Computed values

Within TASK, an O vacancy with added 2 F near the interface of SiO2 on Si0.5Ge0.5(001) strained to Si (0.3 Å into the Si0.5Ge0.5 from interface 1) (remark: one site in one model; shallow levels aren't counted) is found to have a stable charge state across the Si$_{0.5}$Ge$_{0.5}$ band gap of 0.00 e.